Computed values

Y3Pd5Si in Imma by r2SCAN => EFG tensor eigenvalue Vzz for Si 0.38 ×10²¹ V/m², electric field gradient asymmetry η at the silicon nucleus 0.80